Calculated properties

Formula & Symmetry & System & Method & Remark & Basal-plane resistivity due to electron-phonon scattering at 300 K [μΩ·cm] & 300 K lattice-scattering resistivity along c [μΩ·cm] & Electron-phonon coupling constant λ & Average distance an electron travels between collisions at 300 K [nm] \\
\hline
PtCu2In & P4/mmm, No. 123 & - & DFT (r2SCAN) & - & 7.731 & 13.27 & 0.354 & 11.54 \\
Si2CGe & P3m1 & +2.4% biaxial strain in the (0001) plane & DFT (r2SCAN) & doubtful & 98.60 & 227.1 & 0.427 & 5.486 \\